DFT results

Y₄H₁₁F [Cm] was studied in PET-MAD-S 1.6 (machine-learned potential), where its lowest Γ-point phonon frequency excluding acoustic modes (imaginary reported as negative) equals 94.49 cm⁻¹.
C₇H₅IO₂ [P2₁] (at 3 GPa) was studied in DFT (LDA), where its orientationally averaged effective hole mass (harmonic average) equals 1.260 m₀.
Within DFT (r2SCAN), Sr₄PdAu₃ [Pmm2] ([001] axis strained by +1.5%, remaining dimensions unchanged) is found to have a strain energy of 1.226 meV per atom and a uniaxial stress σ (positive in tension) of 0.973 GPa.
Within DFT-PBEsol, Fe₂PtAu₃Ir₂ [Pmmm] (+0.8% (010) biaxial strain) is found to have a maximum distance from Au to its first-shell neighbors of 2.787 angstrom and an out-of-plane strain ε⊥ for the (010) orientation of -1.039 %.
Y₂In₂SeS₅ [Cm] was studied in r2SCAN+D3(BJ), where its formation energy per atom equals -1.6 eV per atom.
Within MACE-MPA-0 (machine-learned potential), VScO₃ [P6₃/mmc] is found to have an atomic volume of 12 Å³/atom.
Within PBEsol+SOC, UCuP₂ [I4/mmm] (+4.5% (001) biaxial strain) (remark: doubtful) is found to have a calculated Eg of 0.0 eV.
Ag₅FCl₄ [I4/mmm] (+1.2% (001) biaxial strain) was studied in GFN1-xTB (tight binding), where its strain energy equals 1.720 meV per atom and its mean in-plane stress σ∥ (positive = tensile) equals 1.010 GPa.
Within DFT (r2SCAN), BaPdAuGa [R3m] is found to have an elastic constant C13 of 37.07 GPa, an elastic constant C33 of 83.33 GPa, an elastic constant C44 of 15.65 GPa, a Voigt-Reuss-Hill Poisson ratio ν_VRH of 0.343, a longitudinal sound velocity vl (polycrystalline) of 3.207 km s⁻¹ and a vt (polycrystal) of 1.568 km s⁻¹.
Within optPBE-vdW, CrMnSe₄ [C2/m] is found to have an atomic volume of 21 Å³/atom.
Cl [Cmce] (at 1.5 GPa) was studied in HSE06+D3, where its maximum distance from Cl to its first-shell neighbors equals 1.970 angstrom and its ΔV/V0 equals -17.57 %.
Within GFN1-xTB (tight binding), Pb₄ZnSe₃Te₂ [R3̄m] is found to have an atomic volume of 27 Å³/atom.